Computed values

Q: What does HSE06 give for Fe2CoGe (iron cobalt germanide) (C2/m, No. 12)?
A: The mean atomic volume is 12.8 Å3/atom.

Q: What does MACE-MPA-0 (machine-learned potential) give for the Ti-Pd-Zn compound TiPdZn2 (Pmmn, No. 59)?
A: The mean atomic volume is 14.9 Å3/atom.

Q: What does PBEsol give for the Pt-Cu compound PtCu (Cmcm, No. 63)?
A: The mean atomic volume is 13.3 Å3/atom.

Task: estimate the PBEsol result for HfNb2N (hafnium niobium nitride) (P4/nmm, No. 129).
Answer: mean atomic volume 14.7 Å3/atom

Q: What does PBEsol give for LaSi2 (lanthanum silicide) (P6/mmm, No. 191)?
A: The mean atomic volume is 20.9 Å3/atom.

Q: What does HISS+SOC give for Na2CaHfTe4 (sodium calcium hafnium telluride) (P2/m, No. 10) ((001) biaxial strain, ε = -0.8%)?
A: The mean atomic volume is 30.4 Å3/atom.

Task: estimate the r2SCAN result for Ba2MnCo3Sb4 (barium manganese cobalt antimonide) (C222, No. 21) (remark: doubtful: it relaxed to a cell whose proportions differ from the given one's by over 8%).
Answer: mean atomic volume 24.8 Å3/atom

Task: estimate the MACE-MPA-0 (machine-learned potential) result for the Li-Ca-Mg-Au compound Li2CaMg3Au6 (Cmmm, No. 65).
Answer: mean atomic volume 18.7 Å3/atom

Task: estimate the HSE06 result for CsRb2K3TeS2Se3 (P1, No. 1).
Answer: mean atomic volume 38.8 Å3/atom

Task: estimate the r2SCAN result for Al8Sb5As3 (R3).
Answer: mean atomic volume 24.7 Å3/atom

Task: estimate the r2SCAN result for the Ta-Ru-Co compound TaRuCo (P63/mmc, No. 194) (ε_[0001] = -3%, uniaxial).
Answer: mean atomic volume 13.4 Å3/atom

Task: estimate the PBEsol result for LaY5Mo2O12 (P1).
Answer: mean atomic volume 14.1 Å3/atom